DFT results

crystal  symmetry  case  theory  remark  substitutional energy [eV]
PtPdSn4  P4/mmm  Cu substituting for Pt, 1 in 4  r²SCAN  -  1.5
Al3LaO6  C2/c, No. 15  substitutional strontium on the lanthanum site (Sr_{La}), substituted fraction x = 1/4  AM05  doubtful: it includes the strain energy of another functional's geometry  3.9
TaSi2  P3_112, No. 151  substitutional germanium on the tantalum site (Ge_{Ta}), substituted fraction x = 1/9  GGA-PBEsol  -  4.3
RhIr2RuLa6  R3, No. 146  substitutional hafnium on the lanthanum site (Hf_{La}) (site 2 of 2), substituted fraction x = 1/18  MACE-MPA-0 (machine-learned potential)  -  0.5